Computed values

crystal & symmetry & theory & calculated minimum direct band gap [eV] & lab value \\
\hline
Cu$_{3}$Al$_{3}$SiSe$_{8}$ & P$\bar{4}$ & HSE06 & 2.600 & - \\
Ba$_{2}$OTe & P4/nmm & CAM-B3LYP & 5.397 & optical gap 3.0 eV (approximate value) \\